Computed values

TaMo2Si2C5 in P3m1
functional: RPA@r2SCAN
formation energy: 0.17 eV per atom